{"formula": "Ce2IrGe", "sg": "P21/m", "xc": "PBEsol", "average Ce-site bond length (7 nearest neighbors) [angstrom]": 3.024}